Simulation summary

When 10-atom copper nanoislands of triangular shape supported on the (111)-oriented surface of cubic Cu (copper) (Fm-3m, No. 225) (unreconstructed, monolayer-high, unfaulted stacking, 6×6 supercell, one with A-type edges (square microfacets) and the other with B-type edges (triangular microfacets)) is calculated with RPBE on rescaled PBEsol geometries (remark: not checked against measurements; includes the corners and the periodic images), the energy of the A-step island minus the B-step island's is 61.0 meV and the energy of the A-step island minus the B-step island's (per atomic spacing of perimeter) is 4.6 meV.